Computed values

At the r2SCAN+rVV10 with HSE06 band edges level, the orthorhombic Ta3N5(001)/tetragonal SnO2(100) heterointerface shows a VBO (film − the substrate) of 2.71 eV and a CBO (film − the substrate) of 2.09 eV.

According to r2SCAN+rVV10 with HSE06 band edges, the trigonal CaMg2N2(0001)/rhombohedral CrGeTe3(0001) heterointerface has a VBO (film − the substrate) of 0.0688 eV.